[HSE06 hybrid DFT] tetragonal (P42/nmc) Hf0.75Zr0.25O2 with Ga on 12.5% of the cation sites and compensating vacancies on 3.12% of the O sites, stress-free, one quasi-random Hf21Zr7Ga4O62 cell (remark: not checked against measurements; the tetragonal cell is distorted, and is tetragonal only on average): calculated band gap (counting any defect levels) = 5.55 eV
[HSE06 hybrid DFT] monoclinic hafnium oxide, (N_O–Sc_Hf) defect complex, charge -1, spin 1/2, on the O site with 4 Hf at a mean 2.20 Å, about C1 symmetry, nucleus: Sc with 6 O at 2.02 to 2.24 Å and 1 N at 2.53 Å, part of the defect, 2.53 Å from the atom with the most spin (remark: not checked against measurements; this charge is never the stable one): quadrupole coupling eQVzz/h of ⁴⁵Sc = -12.2 MHz, field-gradient asymmetry η = 0.48
[PBE0-D3(BJ) on r2SCAN+rVV10 geometries] amorphous Sc2O3, one Kr atom, at one cell's bottleneck, in a ring of 5 Sc and 5 O atoms, centred 0.7 Å from the nearest atom of the undisturbed glass, closest contact Kr to Sc 2.52 Å (remark: not checked against measurements; a learned potential made the glass; bonds of the glass change; counted from a lower form of the glass; one of the path's saddles is unconfirmed, so the barrier may be too low; a lower path may be missing): barrier to permeation (highest point of the easiest path through the glass, relative to the free gas) = 6.49 eV, barrier to diffusion (highest point of the easiest path through the glass, relative to the lowest site) = 4.38 eV
[HSE06 at r2SCAN's lattice] zinc-blende gallium arsenide (space group F4̄3m), (V_As–Hᵢ) defect complex, charge 0, Cs symmetry, local vibrational mode: the highest of 3, mainly a stretch of Ga-H (remark: the cell may be too small): harmonic wavenumber (64-site cell, one k-point) = 1868 cm-1
[rev-vdW-DF2] CH3OH adsorbed on Mo(110) precovered with 8.0 O per nm², 1.12 nm² cell: net Bader charge on the adsorbate = 0.08 e, work function change on adsorption = -0.86 eV, highest harmonic wavenumber of the adsorbate = 3497 cm-1
[r2SCAN meta-GGA] monoclinic zirconia (space group P2₁/c), (Ge_Zr–Ge_Zr) defect complex, in the q = 0 charge state (remark: such values missed their lab check): initial-state O 1s binding-energy shift from the perfect crystal (one atom 4.5 Å from the defect's centre) = -0.55 eV
[r2SCAN meta-GGA] amorphous Ga₂O₃, Ga atom (bonded to 4 O; to 5 O without the defect; 3.44 Å from the defect) at an O vacancy holding two H (charge 0; as two H on metals; the missing O was bonded to 3 Ga; nearest metals Ga at 1.9 Å, Ga at 2.2 Å, Ga at 2.6 Å, Ga at 2.7 Å and Ga at 2.9 Å) (remark: not checked against measurements; a learned potential made the glass; with the core hole its sign may differ): initial-state Ga 1s binding-energy shift (relative to its element's mean in the defect-free film) = -0.47 eV, initial-state Ga 1s binding-energy shift (relative to the same atom without the defect) = -0.44 eV
[r2SCAN+rVV10] Si₃N₄ (amorphous, surface NH₂: 4.3 nm⁻², surface NH: 4.3 nm⁻²), band of the antisymmetric N-H stretch of NH2 bonded to Si (the higher in wavenumber of 2 such; one mode per cell) at the reacting site before the step N-H* + HfCl4 → N-HfCl3* + HCl, A_cell = 1.2 nm² (remark: not checked against measurements; one small patch, and a learned potential made the glass): infrared intensity (per cell, field normal to the surface) = 3.0 km/mol